Simulation summary

1. ClF3 adsorbed on bare TiN(111), ending in Ti, coverage 1.08 per nm², reacted: split into Cl (on Ti) and 3 × F (on Ti), 3 Cl-F bonds opened: r2SCAN+rVV10 (remark: may include a change of the slab's magnetic state; the slab's magnetism is unchecked; the slab's magnetism is probably much exaggerated) minimum Cl-Ti distance between adsorbate Cl and surface Ti 2.48 Å, minimum F-Ti distance between adsorbate F and surface Ti 2.08 Å